Formula & Space group & System & Theory & Remark & Result \\
\hline
GaSb & Pa-3 & -1.6% biaxial strain in the (111) plane & PET-OMAD-S (machine-learned potential) & - & energy relative to the unstrained cell 3.719 meV/atom; mean in-plane stress, positive in tension -1.423 GPa \\
zinc(II) oxide & No. 160 & (10-10) in-plane biaxial strain of -3% & Tersoff (force field) & - & energy relative to the unstrained cell 10.11 meV/atom; mean in-plane stress, positive in tension -3.861 GPa \\
η-AuSn$_4$ & No. 68 & strained +3% in shear between [010] and [001] & DFT (r2SCAN) & doubtful & energy relative to the unstrained cell 0.863 meV/atom \\
CdZnGeSe4 & I-4 & -4.5% biaxial strain in the (001) plane & DFT (PBEsol) & - & energy relative to the unstrained cell 28.18 meV/atom; mean in-plane stress, positive in tension -4.194 GPa \\
Zr$_4$N$_5$ & No. 87 & under biaxial strain of +1.6% in the (001) plane, other dimensions fixed & PET-OMAD-S (machine-learned potential) & - & energy relative to the unstrained cell 7.684 meV/atom; mean in-plane stress, positive in tension 5.539 GPa \\
Ba$_3$FeTa$_2$O$_9$ & No. 164 & (0001) in-plane biaxial strain of -3% & DFT (r2SCAN) & doubtful & energy relative to the unstrained cell 25.76 meV/atom \\
Cu$_2$Al$_5$ & No. 166 & (0001) in-plane biaxial strain of +0.8% & SevenNet-l3i5 (machine-learned potential) & - & energy relative to the unstrained cell 0.695 meV/atom; mean in-plane stress, positive in tension 0.920 GPa \\
Pb4Cd2TeSSe4 & C2 & -1.6% biaxial strain in the (100) plane & DFT (r2SCAN) & - & energy relative to the unstrained cell 3.528 meV/atom; mean in-plane stress, positive in tension -1.231 GPa \\
SnGeSeTe & No. 160 & (10-10) in-plane biaxial strain of +1% & DFT (r2SCAN) & - & energy relative to the unstrained cell 0.827 meV/atom; mean in-plane stress, positive in tension 0.496 GPa \\
La$_3$Y$_3$P$_2$As$_4$ & No. 5 & ε = +3% along [010], all other strain components zero & SevenNet-0 (machine-learned potential) & - & energy relative to the unstrained cell 8.145 meV/atom; uniaxial stress, positive in tension 3.218 GPa \\
ZrCo$_6$P$_4$ & No. 187 & (10-10) in-plane biaxial strain of +1.2% & PET-OMat-S (machine-learned potential) & - & energy relative to the unstrained cell 3.793 meV/atom; mean in-plane stress, positive in tension 4.322 GPa \\
SrRu$_2$O$_6$ & No. 162 & (11-20) in-plane biaxial strain of -0.75% & DFT (PBEsol) & - & energy relative to the unstrained cell 0.743 meV/atom; mean in-plane stress, positive in tension -0.896 GPa \\
BaSrNH & No. 8 & (010) in-plane biaxial strain of -1% & DFT (PBEsol) & - & energy relative to the unstrained cell 1.075 meV/atom; mean in-plane stress, positive in tension -0.760 GPa \\
RbCdCl$_2$Br & No. 123 & under uniaxial strain of +2% in the [001] direction & DFT (r2SCAN) & - & energy relative to the unstrained cell 1.535 meV/atom; uniaxial stress, positive in tension 0.926 GPa \\
Mn$_3$CoNi$_4$ & No. 123 & under biaxial strain of +3% in the (001) plane, other dimensions fixed & DFT (PBEsol) & doubtful & energy relative to the unstrained cell 21.82 meV/atom \\
Ti5Pb & Cmmm & +1% biaxial strain in the (001) plane & EAM (force field) & doubtful: it relaxed to a cell whose proportions differ from the given one's by over 8% & energy relative to the unstrained cell 0.861 meV/atom; mean in-plane stress, positive in tension 0.640 GPa \\
Ga$_2$AlPAs$_2$ & No. 44 & (010) in-plane biaxial strain of -3% & DFT (PBEsol) & - & energy relative to the unstrained cell 20.48 meV/atom; mean in-plane stress, positive in tension -5.002 GPa \\
bismuth trioxide & No. 114 & under uniaxial strain of +1% in the [110] direction & MACE-MPA-0+D3(BJ) (machine-learned potential) & - & energy relative to the unstrained cell 0.345 meV/atom; uniaxial stress, positive in tension 0.626 GPa \\
K$_6$Fe$_2$O$_5$ & No. 8 & under uniaxial strain of +1.6% in the [001] direction & SevenNet-l3i5 (machine-learned potential) & - & energy relative to the unstrained cell 0.461 meV/atom; uniaxial stress, positive in tension 0.430 GPa \\
MnFeSn & No. 62 & (001) in-plane biaxial strain of -2.4% & MACE-MPA-0 (machine-learned potential) & - & energy relative to the unstrained cell 11.57 meV/atom; mean in-plane stress, positive in tension -3.584 GPa \\
CoRu2Sb & Fm-3m & +1% biaxial strain in the (111) plane & SevenNet-l3i5 (machine-learned potential) & - & energy relative to the unstrained cell 2.247 meV/atom; mean in-plane stress, positive in tension 2.368 GPa \\
barium tetragermanate & No. 150 & (11-20) in-plane biaxial strain of -0.8% & rigid-ion Morse (force field) & - & energy relative to the unstrained cell 0.801 meV/atom; mean in-plane stress, positive in tension -1.119 GPa \\
Mg$_4$S$_2$SeTe & No. 156 & (0001) in-plane biaxial strain of +2% & MACE-MPA-0 (machine-learned potential) & - & energy relative to the unstrained cell 4.714 meV/atom; mean in-plane stress, positive in tension 1.381 GPa \\
Ta$_2$VWN$_4$ & No. 156 & under biaxial strain of -3.6% in the (0001) plane, other dimensions fixed & PET-OMat-S (machine-learned potential) & - & energy relative to the unstrained cell 73.12 meV/atom; mean in-plane stress, positive in tension -34.26 GPa \\